When Nb2NiS5 (space group Cmcm) is calculated with r²SCAN+rVV10, the interband ε2 (3 eV) is 6.5 and the interband ε2 (5 eV) is 10.
When LaY3(BO3)4 (space group R32) is calculated with r²SCAN + SOC, the valence spin splitting is 0.00 meV, the conduction spin splitting is 7 meV and the conduction spin splitting coefficient α is 0.06 eV Å.
We ran r²SCAN on the 119Sn Mössbauer spectrum of La8IrSn2 (space group C2/m) and found that its isomer shift against CaSnO3 or SnO2 (Sn) is 1.82 mm/s, its quadrupole splitting (Sn) is 0.49 mm/s, its field gradient Vzz (Sn) is -5.36 ×10²¹ V/m² and its field gradient's asymmetry (Sn) is 0.81.
We ran HSE on Li2MnVF6 (space group R3) and found that its computed band gap is 3.65 eV.
When Cs2HfI5Cl (space group I4mm) is calculated with r²SCAN+rVV10 shifted to the HSE06 gap, the refractive index at long wavelengths is 2.02, the electronic permittivity is 4.09, the refractive index at 589 nm is 2.13, the birefringence at long wavelengths is 0.054, the birefringence at 589 nm is 0.072 and the Abbe number is 11.
We ran r²SCAN on Zn3FeCr8Se16 (space group R3m) and found that its energy of formation is -0.83 eV/atom.
When Hg2MnCl6 (space group C2/m) is calculated with HSE, the computed band gap is 3.10 eV.
We ran r²SCAN on VFe2Ru (space group F-43m) and found that its permittivity at 633 nm (ε1) is 6.5 and its permittivity at 633 nm (ε2) is 27.
We ran r²SCAN on Zr2TiPt (space group P4/mmm) and found that its nearest neighbours (Zr–Pt) is 2.90 Å and its nearest neighbours (Zr–Ti) is 2.96 Å.
When ZrV2Ru3 (space group P4/mmm) is calculated with r²SCAN, the electrons per atom (filled shells, Zr 4d) is 3.0, the band centre from the Fermi level (filled shells, Zr 4d) is -2.02 eV, the electrons per atom (filled shells, V 3d) is 3.8, the band centre from the Fermi level (filled shells, V 3d) is -2.89 eV, the electrons per atom (filled shells, Ru 4d) is 7.3 and the band centre from the Fermi level (filled shells, Ru 4d) is -3.10 eV.
When HfZr3N2 (space group P-3m1) is calculated with r²SCAN, the resistivity times mean free path along worst axis is 18.3 ×10⁻¹⁶ Ω m² and the spin polarisation of current is 5 %.
When Ni5RhIn3Sn3 (space group Pmm2) is calculated with r²SCAN, the states at the Fermi level is 0.52 per eV per atom.
When Ce3MgAlS7 (space group P63) is calculated with r²SCAN, the other spins edge below the valence band top is 1.28 eV and the other spins edge above the conduction band bottom is 0.56 eV.
When Pb8Ti8O23 (space group Pm) is calculated with r²SCAN+U, the bulk modulus is 63 GPa.
We ran r²SCAN on Sc2HfZn6 (space group P6/mmm) and found that its states at the Fermi level is 0.54 per eV per atom.
When YAuSb (space group P63/mmc) is calculated with r²SCAN, the field gradient Vzz (Sb) is -8.31 ×10²¹ V/m², the field gradient's asymmetry (Sb) is 0.00, the quadrupole coupling size (Sb) is 109 MHz and the highest NQR line (Sb) is 32.7 MHz.
When KMo3Te3 (space group P6_3/m) is calculated with r²SCAN+rVV10, the interband ε2 (0.5 eV) is 0.00, the interband ε2 (0.75 eV) is 0.21, the interband ε2 (1 eV) is 0.17, the interband ε2 (1.25 eV) is 3.2, the interband ε2 (1.5 eV) is 6.1 and the interband ε2 (2 eV) is 8.2.
We ran r²SCAN on ScRuZn4 (space group F-43m) and found that its states at the Fermi level is 0.60 per eV per atom.
When NbNiS2 (space group P2_1/c) is calculated with r²SCAN+rVV10, the interband ε2 (0.5 eV) is 18, the interband ε2 (0.75 eV) is 17, the interband ε2 (1 eV) is 19, the interband ε2 (1.25 eV) is 16, the interband ε2 (1.5 eV) is 17 and the interband ε2 (2 eV) is 11.
When MnRhGa2 (space group P4/mmm) is calculated with r²SCAN, the magnetisation is 0.59 T and the spin polarisation at Fermi level is -29 %.
We ran r²SCAN on Ba3SrMo4O16 (space group P1) and found that its volume is 16.2 Å³/atom.
When MgIn5Ga (space group P4/mmm) is calculated with r²SCAN, the unscreened plasma energy of free electrons is 7.91 eV, the least unscreened plasma energy over polarisations is 7.73 eV, the lowest plasmon is 11.46 eV, the plasmonic quality −ε1/ε2 at 633 nm is 1.8, the sunlight absorbed by an opaque piece is 14 % and the daylight through a 10 nm film is 13 %.
We ran r²SCAN on MoAl12 (space group Im-3) and found that its interband ε2 (3 eV) is 23 and its interband ε2 (5 eV) is 6.5.
We ran r²SCAN+rVV10 on C20H13BrO2S (space group P-1) and found that its distance to the next valence band is 0.15 eV.
When La2FeN2 (space group I4/mmm) is calculated with r²SCAN, the reflectance (450 nm) is 31 %, the reflectance (550 nm) is 28 %, the reflectance (633 nm) is 26 % and the reflectance (650 nm) is 28 %.
We ran r²SCAN+rVV10 on C10H8Cl2N2OSV (space group P-1) and found that its electrons per atom (filled shells, Cl 3p) is 5.6 and its band centre from the valence band top (filled shells, Cl 3p) is -2.54 eV.
We ran r²SCAN+rVV10 on AgIn4GaSe8 (space group P-42m) and found that its electron density of states mass is 0.14 m_e, its effective density of conduction states at 300 K is 1.4e+18 per cm³, its distance to the next conduction band is 1.15 eV, its hole mass is 1.3 m_e, its hole density of states mass is 4.6 m_e and its effective density of valence states at 300 K is 2.5e+20 per cm³.
We ran HSE on sodium hexachloroplumbate (Na2PbCl6) (space group R-3) and found that its computed band gap is 2.91 eV.
We ran r²SCAN on Zn4OS3 (space group P-43m) and found that its mean Bader charge (Zn) is 1.04 e, its mean Bader charge (O) is -1.26 e and its mean Bader charge (S) is -0.97 e.
When scandium trialuminide (ScAl3) (space group P6_3/mmc) is calculated with r²SCAN, the mean Bader basin volume (Sc) is 11.8 Å³ and the mean Bader basin volume (Al) is 19.0 Å³.
We ran r²SCAN on TaVRhIr (space group I-4m2) and found that its states at Fermi level with spin-orbit coupling is 0.59 per eV per atom and its cohesive energy with spin-orbit coupling is 6.53 eV/atom.
We ran r²SCAN on RbLi2(OH)3 (space group P2_1/m) and found that its hole mass (at 12° from the normal to the bc plane) is 3.8 m_e, its hole mass (at 12° from c) is 8.1 m_e and its hole mass (along b) is 9.4 m_e.